According to r²SCAN, tetragonal CaY₄Zn₅ (space group P4/mmm) has a C11 of 92.1 GPa, a C12 of 39.8 GPa, a C13 of 41.8 GPa, a C33 of 91.2 GPa, a C44 of 45.4 GPa and a C66 of 46.2 GPa.